We ran r²SCAN on AuAg$_4$In$_7$ (Amm2) and found that its electronic density of states near the Fermi level (within about 0.4 eV) is 0.356 states/eV per atom.
When the (110) surface of La2IrPd (Fm-3m) (10.1 Å film) is calculated with rev-vdW-DF2 (remark: doubtful), the electronic density of states near the Fermi level (within about 0.2 eV) is 0.614 states/eV per atom.
We ran r²SCAN on Rb$_2$MgZnF$_6$ (P4/mmm) and found that its unit cell dimension a is 5.773 Å and its c lattice constant is 4.078 Å.
When Ti2Co3Ir2Pt (C2/m) is calculated with r²SCAN, the incompressibility is 268 GPa.
We ran TASK on the In$_2$Al$_3$P$_2$As$_3$ (100) surface (Imm2) (8.1 Å film) and found that its E$_{vac}$ − E$_{CBM}$ is 3.53 eV.
We ran BLYP on the (100) surface of FeIr2Pt (I-4m2) (3.8 Å film) and found that its magnetic moment is 0.94 μB per atom.
When pyrite-type GeN$_2$ (Pa$\bar{3}$) is calculated with DD-RSH-CAM, the computed largest energy gap near the Fermi level is 4.205 eV and the computed ε(lowest unoccupied) − ε(highest occupied) is 4.205 eV.
We ran r2SCAN-L on the V$_5$Al$_2$ (001) surface (C2/m) (6.6 Å film) and found that its WF is 3.46 eV.
We ran vdW-DF2 on lanthanum dititanate (C2/m) (remark: doubtful) and found that its orientationally averaged effective hole mass (harmonic average) is 2.317 m₀.
We ran HSE06 on a Bi dopant on a Hf site in Ca$_2$HfO$_4$ (Pbam) (1 in 4) (remark: doubtful: the run may have ended in a false, metastable or unconverged electronic or spin state) and found that its computed largest energy gap near the Fermi level is 2.619 eV, its computed ε(lowest unoccupied) − ε(highest occupied) is 0.000 eV, its total spin moment m$_s$ of the cell is 0.333 μB and its maximum local spin moment is 0.063 μB.
We ran r2SCAN+SOC on a S dopant on a B site (10-fold site) in Mo$_5$B$_3$ (Fmmm) (1 in 12) and found that its substitution energy is 0.95 eV.
When neutral interstitial H in La$_4$RhO$_7$ (C2/m) (36-atom cell, from the pure elements) is calculated with HSE06 (remark: doubtful: it includes the strain energy of another functional's geometry), the ΔE$_f$ is -1.25 eV.
When a neutral Ge vacancy (next to 3 Ca and 6 Mg) in CaMgGe (P31m) (27-atom cell, from the pure elements) is calculated with PBEsol, the ΔE$_f$ is 2.67 eV.
We ran OFR2 on Ca$_2$ZnNAs (P4/mmm) and found that its electronic density of states near the Fermi level (within about 0.4 eV) is 0.110 states/eV per atom.
We ran PBEsol on a (100) film of K$_2$CaBr$_4$ (about 12 Å thick (on the ordered crystal's own axes), with I for the outermost Br) and found that its computed smallest valence-to-conduction band gap at the same k-point is 3.921 eV.
When a (100) film of MoAlSb (about 9 Å thick) is calculated with PBEsol, the electronic density of states near the Fermi level (within about 0.2 eV) is 0.807 states/eV per atom.
We ran PET-OMAD-S (machine-learned potential) on a neutral Y self-interstitial in Y$_8$GaAl$_2$ (P$\bar{1}$) (33-atom cell, from the pure elements) and found that its ΔE$_f$ is 1.62 eV.
When a neutral B vacancy in LaRh$_2$PtB (P4/mmm) (30-atom cell) is calculated with optB88-vdW, the electronic density of states near the Fermi level (within about 0.4 eV) is 0.549 states/eV per atom.
We ran WC on a neutral Ga vacancy (next to 2 Ga and 10 V) in V$_5$Ga$_3$ (I$\bar{4}$m2) (32-atom cell) and found that its electronic density of states near the Fermi level (within about 0.4 eV) is 0.855 states/eV per atom.
We ran r2SCAN+D3(BJ) on a sheet of NbSn$_2$S$_6$ (P$\bar{3}$1m) (1 layer) and found that its formation energy per atom is -0.68 eV/atom.
We ran PBEsol on RaPo$_3$ (P4/mbm) and found that its Debye temperature Θ$_D$ from the average sound velocity is 141.1 K.
When a B dopant on a C site in Nb$_2$AuC (P6$_3$/mmc) (1 in 8) is calculated with PET-MAD-S 1.6 (machine-learned potential), the substitution energy is 0.34 eV.
When NiCu$_2$Zn$_3$ (P4/mmm) is calculated with MS-PBEl, the electronic density of states near the Fermi level (within about 0.4 eV) is 0.332 states/eV per atom.
We ran HSE06 on K₂MnH₆(110) (Fm-3m) (5.7 Å thick film) and found that its magnetic moment is 0.33 μB per atom.
When the (110) surface of Co2Pt (I4/mmm) (7.4 Å film) is calculated with PBEsol, the WF is 5.16 eV.
When a sheet of SrO4Cl2 (Ccce) (2 layers) is calculated with rev-vdW-DF2, the E$_{vac}$ − E$_{CBM}$ is 2.42 eV.
We ran HSE06 on the Y$_3$C$_2$ (11$\bar{2}$0) surface (P$\bar{3}$m1) (5.4 Å film) and found that its WF is 2.55 eV.
When the (010) surface of MgTi4N5 (Immm) (6.3 Å film) is calculated with r²SCAN, the specific surface energy is 1.38 J m-2.
When CsLiAg$_2$Br$_4$ (I222) is calculated with PBEsol, the conduction-band effective mass is 0.49 m₀.
When the AlB2-type hafnium diboride (10$\bar{1}$1) surface (P6/mmm) (6.4 Å film) is calculated with HSE03, the WF is 4.15 eV. As measured, HfB2 (P6/mmm) has a work function of 3.85 eV.
When Sc$_3$InAl$_4$N$_8$ (Pm) is calculated with MACE-MPA-0 (machine-learned potential), the formation energy per atom is -1.30 eV/atom.
When LaBiFe$_2$O$_6$ (R32) is calculated with PBEsol (remark: doubtful), the V/N is 11.2 Å^3/atom.